1. water attack on cluster-modeled InP (In(OH)₂(H₂O)-PH₂) with In-P bond rupture in aqueous solution, no further explicit waters, etchant at 1 mol/L, hydrolysis: r2SCAN-D4/SMD//B3LYP-D4 (remark: this method missed its lab check; includes the metal's uptake of water; the metal may hold too few waters) Gibbs free energy of the reactant complex relative to the separated reactants at 25 °C -1.5 kJ mol⁻¹, free energy of activation (ΔG‡) measured from the separate reactants for In-P bond rupture accompanied by In-O bond formation and hydrogen transfer at 25 °C 111.4 kJ mol⁻¹, Gibbs free energy change from the separated reactants to the product complex at 25 °C 47.3 kJ mol⁻¹
2. HfO₂ with the monoclinic P21/c structure, Mg acceptors on 6.25% of the cation sublattice, O-site vacancies (3.12%) providing charge compensation, clamped to the polar phase's (111) plane at +2% biaxial strain, in its own lowest orientation, one quasi-random Hf30Mg2O62 cell: LDA (remark: not checked against measurements) shortest pseudocubic lattice parameter 4.895 Å, median of the three pseudocubic lattice parameters 5.061 Å, longest edge of the pseudocubic cell 5.237 Å
3. the gas-phase dissociative electron attachment e⁻ + Zr(NMe2)(OH) → Zr(NMe2)⁻ + OH: PBE0-D3(BJ)//ωB97X-D3(BJ) (remark: not checked against measurements; a ground state's spin is unsure) thermodynamic energy threshold E_thr at 0 K 4.88 eV
4. otherwise chlorine-covered germanium (001)-(2×1) surface, reaction SiH3CH3(g) → SiH2CH3* + H* (dissociative adsorption) at the two atoms of one dimer (bare Ge and bare Ge), 2.56 nm² cell: transition-state theory on RPBE//r2SCAN+rVV10 (remark: r2SCAN+rVV10 missed its lab check on barriers) log rate (base 10, s⁻¹ per free site) with the gas at 1 Torr as the initial state, at 300 °C -4.2, log rate (base 10, s⁻¹ per free site) with the gas at 1 Torr as the initial state, at 400 °C -3.3, log rate (base 10, s⁻¹ per free site) with the gas at 1 Torr as the initial state, at 500 °C -2.6
5. dried a-SiO₂ slab with a free OH coverage of 1.4 nm⁻² and strained Si exposed at the surface, N atom (bonded to 3 C, and to Si of the surface) of intact adsorbed NEt3, coverage 0.69 per nm²: r2SCAN ΔSCF on r2SCAN+rVV10 geometries (remark: not checked against measurements; one small patch, and a learned potential made the glass; the surface is metastable, as it has a lower form) core-level N 1s binding-energy shift (relative to N bonded to 3 C in gaseous NEt3) 2.45 eV, initial-state part of the N 1s shift (relative to N bonded to 3 C in gaseous NEt3) 3.55 eV, final-state (screening) part of the N 1s shift (relative to N bonded to 3 C in gaseous NEt3) -1.10 eV
6. a free-standing (101) film of 8 cation layers cut from polar orthorhombic (Pca21) ZrO2, polar axis c, at -1.5% biaxial strain, bare, faces named by its polarization as cut: r2SCAN+rVV10 (remark: not checked against measurements; the film left that phase as it relaxed, and what it became depends on the search) layer-averaged bond length for cation layer 7 (layer 1 at the positive polar face) 2.114 Å, layer-averaged bond length for cation layer 8 (layer 1 at the positive polar face) 2.092 Å
7. adsorbed NH₃ on the Al/Ni-terminated (110) surface of NiAl, 0.94 nm² cell: RPBE//rev-vdW-DF2 (remark: not checked against measurements) mean adsorption energy (per adsorbate, negative for favorable adsorption) at a surface density of 1.1 nm⁻² -0.48 eV, mean adsorption energy (per adsorbate, negative for favorable adsorption) at a surface density of 2.1 nm⁻² -0.39 eV, mean adsorption energy (per adsorbate, negative for favorable adsorption) at a surface density of 3.2 nm⁻² -0.30 eV, mean adsorption energy (per adsorbate, negative for favorable adsorption) at a surface density of 4.3 nm⁻² -0.23 eV, mean adsorption energy (per adsorbate, negative for favorable adsorption) at a surface density of 5.3 nm⁻² -0.08 eV, mean adsorption energy (per adsorbate, negative for favorable adsorption) at a surface density of 6.4 nm⁻² 0.02 eV
8. amorphous multicomponent oxide with In, Ga and Zn cations in a mole ratio of 2:3:1, In atom (bonded to 5 O at 2.05 to 2.36 Å), defect-free, quenched sample 1: HSE06 on r2SCAN geometries (remark: such values missed their lab check, which had only other elements; a learned potential made the glass) indium-115 quadrupolar coupling C_Q -272 MHz